Calculated properties

Q: What does LAK on r²SCAN geometries give for an O atom (neighbours Ga at 1.83 Å (which has 4 O), Zn at 1.88 Å (4 O), Zn at 1.92 Å (3 O); 2.6 Å from the defect) at interstitial H (charge 0; as H on metal; nearest metals Zn at 1.7 Å, Zn at 1.8 Å, Ga at 3.1 Å, Zn at 3.4 Å and Ga at 3.6 Å) in low-density a-InGaZnO4 model with ρ = 5.53 g·cm⁻³ (remark: a learned potential made the glass; the structure isn't a minimum in HSE06; this form is never the stable one in HSE06)?
A: The s-orbital spin population in the atom's PAW sphere is 0.003 electrons and the l = 1 projected spin population in the atom's PAW augmentation sphere is 0.079 electrons.

Task: estimate the HSE06 on r²SCAN geometries result for an O atom (neighbours Ga at 1.84 Å (which has 4 O), Zn at 2.02 Å (4 O), In at 2.19 Å (6 O), In at 2.46 Å (5 O); 2.84 Å from the defect) at an O vacancy (charge +1; the missing O was bonded to 1 In, 1 Ga and 1 Zn; nearest metals In at 1.9 Å, Zn at 2.0 Å, Ga at 2.7 Å, Zn at 3.4 Å and Ga at 3.5 Å) in amorphous InGaZnO_x (In/Ga/Zn molar ratio 1/2/1) (remark: a learned potential made the glass; it may ionize in a larger cell; this form is never the stable one in HSE06).
Answer: s-orbital spin population in the atom's PAW sphere 0.011 electrons and l = 1 projected spin population in the atom's PAW augmentation sphere 0.049 electrons

Q: What does r²SCAN give for a Ga atom (neighbours O at 1.82, 1.86 and 1.89 Å; nearest metal Zn at 2.57 Å; 4.32 Å from the defect) with the most spin in its sphere at an O vacancy holding one H (charge 0; as H on metal; the missing O was bonded to 2 In and 2 Zn; nearest metals Zn at 1.9 Å, In at 2.1 Å, In at 2.3 Å, Zn at 2.4 Å and Ga at 2.7 Å) in amorphous InGaZnO_x (In/Ga/Zn molar ratio 2/1/2) (remark: a learned potential made the glass; it may ionize in a larger cell; this form is never the stable one in HSE06)?
A: The s-orbital spin population in the atom's PAW sphere is 0.124 electrons, the l = 1 projected spin population in the atom's PAW augmentation sphere is 0.116 electrons and the d component of the site-projected spin magnetisation (PAW sphere) is 0.002 electrons.

Task: estimate the r²SCAN result for a Zn atom (neighbours O at 1.93, 1.99, 2.00 and 2.24 Å; H at 1.70 Å; nearest metal Zn at 2.78 Å; 1.7 Å from the defect) at interstitial H (charge 0; as H on metal; nearest metals Zn at 1.7 Å, Zn at 1.7 Å, Zn at 2.6 Å, Zn at 3.3 Å and Ga at 3.4 Å) in amorphous InGaZnO_x (In/Ga/Zn molar ratio 1/3/6) (remark: a learned potential made the glass; the structure isn't a minimum in HSE06; this form is never the stable one in HSE06).
Answer: s-orbital spin population in the atom's PAW sphere -0.012 electrons, l = 1 projected spin population in the atom's PAW augmentation sphere -0.008 electrons and d component of the site-projected spin magnetisation (PAW sphere) 0.080 electrons